At the PBE0-D3(BJ)//ωB97X-D3(BJ) level, the gas-phase dissociative electron attachment e⁻ + RuCpMe → RuCp⁻ + CH3 (remark: not checked against measurements; a ground state's spin is unsure) shows a thermochemical reaction threshold ΔE(0 K) of 2.32 eV. At the CCSD(T)//ωB97X-D3(BJ) level, the gas-phase DEA reaction ReH₂ + e⁻ → ReH⁻ + H (remark: not checked against measurements; a ground state's spin is unsure) shows a thermochemical reaction threshold ΔE(0 K) of 1.76 eV. At the CCSD(T)//ωB97X-D3(BJ) level, dissociative ionization of gaseous POF₂ into PF₂ + O⁺ + 2 e⁻ by electron impact (remark: not checked against measurements) shows a thermochemical reaction threshold ΔE(0 K) of 18.61 eV. According to B2GP-PLYP-D3(BJ)//ωB97X-D3(BJ), the gas-phase dissociative ionization e⁻ + SiH3(NCO) → SiH3 + NCO⁺ + 2 e⁻ (remark: not checked against measurements) has a thermochemical reaction threshold ΔE(0 K) of 16.77 eV. According to B2GP-PLYP-D3(BJ)//ωB97X-D3(BJ), the gas-phase dissociative electron attachment e⁻ + AlMe2(dmp) → AlMe2⁻ + dmp (dmp: 3-dimethylaminopropyl) (remark: not checked against measurements) has a thermochemical reaction threshold ΔE(0 K) of 3.55 eV. At the B2GP-PLYP-D3(BJ)//ωB97X-D3(BJ) level, the gas-phase dissociative electron attachment e⁻ + CH2NMe2 → MeN=CH2 + CH3⁻ (parent molecule: dimethylaminomethyl radical) (remark: not checked against measurements) shows a thermochemical reaction threshold ΔE(0 K) of 0.85 eV. At the B2GP-PLYP-D3(BJ)//ωB97X-D3(BJ) level, the gas-phase dissociative electron attachment e⁻ + RuCl2Br2 → RuClBr2 + Cl⁻ (remark: not checked against measurements) shows a thermochemical reaction threshold ΔE(0 K) of -0.77 eV. At the ωB97M-V//ωB97X-D3(BJ) level, the gas-phase dissociative ionization e⁻ + GeMe3(SMe) → GeMe3⁺ + SMe + 2 e⁻ (remark: not checked against measurements) shows a thermochemical reaction threshold ΔE(0 K) of 9.60 eV.